DFT results

compound  symmetry  theory  remark  maximum atomic magnetic moment μ_max [Bohr magnetons]  volume magnetization μ_0M [T]  energy of the lowest non-ferromagnetic order relative to the ferromagnetic state [meV per magnetic atom]
MoGa7In8F32  No. 6  r²SCAN  the magnetic order is undecided  1.65  0.05  0.0